Computed values

| Crystal | Symmetry | System | Functional | Remark | Result | measured |
|---|---|---|---|---|---|---|
| Mn2CoRhZn4 | P4/mmm | 2 + 2 superlattice | GGA-PBEsol | - | crystallographic density D$_x$ 8.643 g/cc; mean nearest-neighbour distance 2.602 angstrom; unit-cell parameter a 3.705 angstrom; unit cell dimension c 14.93 angstrom; average distance between Co and its 12 nearest neighbours 2.602 angstrom; average distance between Rh and its 12 nearest neighbours 2.650 angstrom | - |
| CrMoP$_2$ | P$\bar{6}$m2 | 4 + 4 superlattice | r²SCAN | - | crystallographic density D$_x$ 6.526 g/cc; mean nearest-neighbour distance 2.375 angstrom; unit-cell parameter a 3.166 angstrom; unit cell dimension c 24.60 angstrom; average distance between Mo and its 6 nearest neighbours 2.447 angstrom; average distance between Cr and its 6 nearest neighbours 2.333 angstrom | - |
| Au$_4$In$_4$BiSb | P$\bar{3}$m1 | 1 + 1 superlattice | r²SCAN | - | crystallographic density D$_x$ 10.66 g/cc; mean nearest-neighbour distance 2.825 angstrom; unit-cell parameter a 4.523 angstrom; unit cell dimension c 13.87 angstrom; average distance between Sb and its 6 nearest neighbours 2.991 angstrom; average distance between Bi and its 6 nearest neighbours 3.082 angstrom | - |
| PdCd$_2$Cu$_2$Au$_2$ | Pmm2 | 1 + 1 superlattice | r²SCAN | - | crystallographic density D$_x$ 11.54 g/cc; mean nearest-neighbour distance 2.681 angstrom; unit-cell parameter a 3.695 angstrom; lattice constant b 4.054 angstrom; unit cell dimension c 8.189 angstrom | - |
| UCo2Pt2Sn | Imm2 | 1 + 1 superlattice | GGA-PBEsol | doubtful | crystallographic density D$_x$ 15.22 g/cc; mean nearest-neighbour distance 2.634 angstrom; unit-cell parameter a 5.065 angstrom; lattice constant b 5.253 angstrom; unit cell dimension c 7.090 angstrom; average distance between Co and its 6 nearest neighbours 2.540 angstrom | - |
| MgCu$_2$SnSe$_2$S$_2$ | P2 | 1 + 1 superlattice | r²SCAN | - | crystallographic density D$_x$ 4.607 g/cc; mean nearest-neighbour distance 2.371 angstrom; unit-cell parameter a 5.560 angstrom; lattice constant b 5.653 angstrom; unit cell dimension c 5.644 angstrom; interaxial angle β in the conventional cell 90.69 deg | - |
| ordered InSb$_{0.25}$As$_{0.5}$P$_{0.25}$ | Pm | 2 + 2 superlattice | r²SCAN | - | crystallographic density D$_x$ 5.380 g/cc; mean nearest-neighbour distance 2.628 angstrom; unit-cell parameter a 7.548 angstrom; lattice constant b 4.351 angstrom; unit cell dimension c 14.32 angstrom; interaxial angle β in the conventional cell 90.02 deg | - |
| WC$_2$ | R$\bar{3}$m | - | r²SCAN | - | crystallographic density D$_x$ 13.46 g/cc; mean nearest-neighbour distance 1.881 angstrom; unit-cell parameter a 2.727 angstrom; unit cell dimension c 11.95 angstrom; average distance between C and its 3 nearest neighbours 1.679 angstrom | - |
| Ti6TaNb | Pmm2 | 1 + 1 superlattice | r²SCAN | - | crystallographic density D$_x$ 6.676 g/cc; mean nearest-neighbour distance 2.766 angstrom; unit-cell parameter a 4.715 angstrom; lattice constant b 5.629 angstrom; unit cell dimension c 5.259 angstrom; average distance between Nb and its 12 nearest neighbours 2.930 angstrom | - |
| PtZn$_3$ | I4/mmm | - | r²SCAN | - | crystallographic density D$_x$ 11.62 g/cc; mean nearest-neighbour distance 2.649 angstrom; unit-cell parameter a 3.746 angstrom; unit cell dimension c 7.963 angstrom; average distance between Pt and its 12 nearest neighbours 2.705 angstrom | - |
| L12 Ni$_3$Ge | - | - | r²SCAN | - | crystallographic density D$_x$ 9.355 g/cc; mean nearest-neighbour distance 2.499 angstrom; unit-cell parameter a 3.534 angstrom; average distance between Ge and its 12 nearest neighbours 2.499 angstrom | a = 3.556 Å (Cu3Au type) |
| CaCoSn | P4/nmm | - | GGA-PBEsol | - | crystallographic density D$_x$ 5.592 g/cc; mean nearest-neighbour distance 2.706 angstrom; unit-cell parameter a 4.369 angstrom; unit cell dimension c 6.775 angstrom; average distance between Sn and its 4 nearest neighbours 2.548 angstrom | - |
| Cd3Mg3SSeTe4 | Cm | superlattice period 2 + 2 | HSE06 | - | crystallographic density D$_x$ 4.580 g/cc; mean nearest-neighbour distance 2.676 angstrom; unit-cell parameter a 19.19 angstrom; lattice constant b 4.482 angstrom; unit cell dimension c 17.89 angstrom; interaxial angle β in the conventional cell 103.5 deg | - |
| CaPd$_2$Al | Pmmn | - | r²SCAN | - | crystallographic density D$_x$ 5.777 g/cc; mean nearest-neighbour distance 2.672 angstrom; unit-cell parameter a 4.247 angstrom; lattice constant b 6.793 angstrom; unit cell dimension c 5.577 angstrom; average distance between Ca and its 14 nearest neighbours 3.298 angstrom | - |
| Cs$_2$NiRhS$_4$ | P2/m | 3 + 3 superlattice | r²SCAN | - | crystallographic density D$_x$ 5.179 g/cc; mean nearest-neighbour distance 2.637 angstrom; unit-cell parameter a 6.403 angstrom; lattice constant b 11.16 angstrom; unit cell dimension c 7.766 angstrom; interaxial angle β in the conventional cell 105.6 deg | - |
| ScZr$_3$P$_2$ | I4mm | - | r²SCAN | - | crystallographic density D$_x$ 5.682 g/cc; mean nearest-neighbour distance 2.711 angstrom; unit-cell parameter a 3.871 angstrom; unit cell dimension c 14.84 angstrom; average distance between Zr and its 5 nearest neighbours 2.764 angstrom | - |
| Ca2SnPbAsP | Pm | 2 + 2 superlattice | r²SCAN | - | crystallographic density D$_x$ 5.191 g/cc; mean nearest-neighbour distance 2.681 angstrom; unit-cell parameter a 8.485 angstrom; lattice constant b 4.265 angstrom; unit cell dimension c 9.049 angstrom; interaxial angle β in the conventional cell 90.03 deg | - |
| TiNb | P$\bar{3}$m1 | 2 + 2 superlattice | r²SCAN | - | crystallographic density D$_x$ 6.532 g/cc; mean nearest-neighbour distance 2.869 angstrom; unit-cell parameter a 2.900 angstrom; unit cell dimension c 9.826 angstrom; average distance between Ti and its 12 nearest neighbours 2.907 angstrom; average distance between Nb and its 12 nearest neighbours 2.966 angstrom | - |
| HfBiSb | Pma2 | 2 + 2 superlattice | r²SCAN | - | crystallographic density D$_x$ 10.98 g/cc; mean nearest-neighbour distance 3.031 angstrom; unit-cell parameter a 5.974 angstrom; lattice constant b 8.623 angstrom; unit cell dimension c 5.981 angstrom; average distance between Sb and its 5 nearest neighbours 3.064 angstrom | - |
| ordered Pd$_2$AgZn$_{0.5}$Hg$_{0.5}$ | P4/mmm | 1 + 1 superlattice | r²SCAN | - | crystallographic density D$_x$ 11.80 g/cc; mean nearest-neighbour distance 2.740 angstrom; unit-cell parameter a 4.263 angstrom; average distance between Zn and its 8 nearest neighbours 2.717 angstrom; average distance between Hg and its 8 nearest neighbours 2.717 angstrom | - |
| ordered BaLaCuSe$_{1.5}$S$_{1.5}$ | Pm | 1 + 1 superlattice | HSE06 | - | crystallographic density D$_x$ 5.023 g/cc; mean nearest-neighbour distance 2.726 angstrom; unit-cell parameter a 8.974 angstrom; lattice constant b 4.203 angstrom; unit cell dimension c 9.094 angstrom; interaxial angle β in the conventional cell 102.5 deg | - |
| HfCu$_3$ | Pm$\bar{3}$m | - | GGA-PBEsol | - | crystallographic density D$_x$ 10.82 g/cc; mean nearest-neighbour distance 2.716 angstrom; unit-cell parameter a 3.841 angstrom; average distance between Hf and its 12 nearest neighbours 2.716 angstrom | - |
| PdTeSe | P3m1 | 1 + 1 superlattice | r2SCAN+D3(BJ) | - | crystallographic density D$_x$ 7.924 g/cc; mean nearest-neighbour distance 2.609 angstrom; unit-cell parameter a 3.903 angstrom; unit cell dimension c 4.972 angstrom; average distance between Te and its 3 nearest neighbours 2.657 angstrom; average distance between Se and its 3 nearest neighbours 2.585 angstrom | - |
| TaTiCo$_2$ | Pmmm | 3 + 3 superlattice | GGA-PBEsol | doubtful | crystallographic density D$_x$ 10.84 g/cc; mean nearest-neighbour distance 2.535 angstrom; unit-cell parameter a 2.909 angstrom; lattice constant b 4.259 angstrom; unit cell dimension c 12.86 angstrom; average distance between Ti and its 8 nearest neighbours 2.548 angstrom | - |
| Nb$_2$NiRu | Pmma | 4 + 4 superlattice | r²SCAN | - | crystallographic density D$_x$ 9.624 g/cc; mean nearest-neighbour distance 2.665 angstrom; unit-cell parameter a 4.043 angstrom; lattice constant b 3.616 angstrom; unit cell dimension c 16.31 angstrom; average distance between Ru and its 14 nearest neighbours 2.933 angstrom | - |
| ordered CoZnSn$_{0.5}$Ge$_{0.5}$ | Amm2 | 1 + 1 superlattice | r²SCAN | - | crystallographic density D$_x$ 7.815 g/cc; mean nearest-neighbour distance 2.434 angstrom; unit-cell parameter a 4.293 angstrom; lattice constant b 5.379 angstrom; unit cell dimension c 8.095 angstrom; average distance between Sn and its 6 nearest neighbours 2.594 angstrom | - |
| Nb$_2$NiPt | P2/m | 2 + 2 superlattice | r²SCAN | - | crystallographic density D$_x$ 11.99 g/cc; mean nearest-neighbour distance 2.666 angstrom; unit-cell parameter a 4.926 angstrom; lattice constant b 2.760 angstrom; unit cell dimension c 8.960 angstrom; interaxial angle β in the conventional cell 90.41 deg | - |
| Co2Cu2NiAg | Amm2 | 1 + 1 superlattice | GGA-PBEsol | - | crystallographic density D$_x$ 9.623 g/cc; mean nearest-neighbour distance 2.437 angstrom; unit-cell parameter a 3.795 angstrom; lattice constant b 3.530 angstrom; unit cell dimension c 10.60 angstrom; average distance between Co and its 12 nearest neighbours 2.561 angstrom | - |
| NbMoB$_4$ | P6/mmm | 2 + 2 superlattice | r²SCAN | - | crystallographic density D$_x$ 7.150 g/cc; mean nearest-neighbour distance 1.988 angstrom; unit-cell parameter a 3.072 angstrom; unit cell dimension c 13.19 angstrom; average distance between Mo and its 12 nearest neighbours 2.411 angstrom; average distance between Nb and its 12 nearest neighbours 2.432 angstrom | - |
| ordered Hf$_{0.5}$Ti$_{0.5}$V$_2$MoN$_2$ | Pmm2 | 1 + 1 superlattice | r²SCAN | - | crystallographic density D$_x$ 8.111 g/cc; mean nearest-neighbour distance 2.042 angstrom; unit-cell parameter a 4.182 angstrom; lattice constant b 4.230 angstrom; unit cell dimension c 7.846 angstrom; average distance between Ti and its 3 nearest neighbours 2.073 angstrom | - |
| Mg4Y6AlZn | P2/m | 1 + 1 superlattice | r²SCAN | - | crystallographic density D$_x$ 3.865 g/cc; mean nearest-neighbour distance 3.188 angstrom; unit-cell parameter a 6.466 angstrom; lattice constant b 5.264 angstrom; unit cell dimension c 9.125 angstrom; interaxial angle β in the conventional cell 90.02 deg | - |
| Nb$_5$Cr | Cmmm | - | r²SCAN | - | crystallographic density D$_x$ 8.449 g/cc; mean nearest-neighbour distance 2.687 angstrom; unit-cell parameter a 4.701 angstrom; lattice constant b 13.35 angstrom; unit cell dimension c 3.236 angstrom; average distance between Nb and its 8 nearest neighbours 2.816 angstrom | - |